| Crystal | Symmetry | System | Theory | Remark | Calculated E_gap [eV] |
|---|---|---|---|---|---|
| Ca2Pd6Sb | C2/m, No. 12 | (100) surface, 9.5 Å thick film | HSE06 hybrid DFT | - | 0.00 |
| Mo5Ag | C2/m, No. 12 | - | DFT-LDA | - | 0.00 |
| NbW2Mo4 | I4mm, No. 107 | (100) surface, 4.7 Å thick film | HSE06 hybrid DFT | - | 0.00 |
| Mg2MnCoNi4N2 | I4/mmm, No. 139 | - | SCAN | not the ground state | 0.00 |
| LaPtInGa2 | P4/nmm, No. 129 | - | HISS+SOC | - | 0.00 |
| Ca3Sc2HfAs6 | C2/m, No. 12 | - | HSE06 hybrid DFT | - | 0.00 |
| Ca4La3YIr4Zn4 | C2, No. 5 | - | HSE06 hybrid DFT | - | 0.00 |
| Mg4Ag3Sn | R-3m, No. 166 | - | HSE06 hybrid DFT | - | 0.00 |
| Na3LaCl6 | R-3, No. 148 | - | HLE17 | doubtful | 2.67 |
| TlGaO2 | Ima2 | (010) surface, 8.0 Å film | HISS | - | 3.10 |
| LiNi2Si | Fm-3m, No. 225 | (110) surface, 5.8 Å thick film | optB88-vdW | - | 0.00 |
| MoRu2Ni | Imm2, No. 44 | - | HISS+SOC | - | 0.00 |
| Cd4HgO5 | I4/m, No. 87 | (001) surface, 9.4 Å thick film | HSE06 hybrid DFT | doubtful | 0.53 |
| KRbAg2O4 | Amm2, No. 38 | - | DD-r²SCANH | - | 3.54 |
| Fe4Pt4Ni | I4/mmm | - | HISS | - | 0.00 |
| Ta3V2Mo3 | Immm | (010) surface, 9.0 Å film | DFT (PBEsol) | - | 0.00 |